formula  symmetry  case  method  remark  result
wurtzite beryllium monoxide  -  Ag diffusing interstitially, path: the lowest for long-range travel within one plane, charge 0  HSE06  a rival form or path lies close; the supercell may bias an open shell's anisotropy; not checked against measurements  dE_m/dε for in-plane biaxial strain, (001) plane (ε > 0 in tension) -103 meV/%; (∂E_m/∂ε)_min over orientations, uniaxial stress along [100], tension positive -86 meV/%; largest (most positive) strain coefficient of the migration energy among orientations, under uniaxial tension along [100] 22 meV/%
CaF2  Fm-3m  V migration by the interstitial mechanism, path: the lowest for long-range travel, charge +2  r2SCAN  depends on the cell's size; the supercell may bias an open shell's anisotropy; not checked against measurements  strain derivative of the migration barrier for biaxial strain in the (001) plane (tensile positive), minimum over orientations -134 meV/%; strain derivative of the migration barrier for biaxial strain in the (001) plane (tensile positive), maximum over orientations -68 meV/%; (∂E_m/∂ε)_min over orientations, uniaxial stress along [110], tension positive -121 meV/%; largest (most positive) strain coefficient of the migration energy among orientations, under uniaxial tension along [110] 62 meV/%